## Cl_Si at the (112)[1-10] symmetric tilt grain boundary in C11b WSi2, one solute atom per 0.82 nm²
r2SCAN results
remark: not checked against measurements; the solute relaxes over 1 Å off that site
segregation energy from a substitutional site in bulk WSi2 (negative if bound) (most stable site): -2.47 eV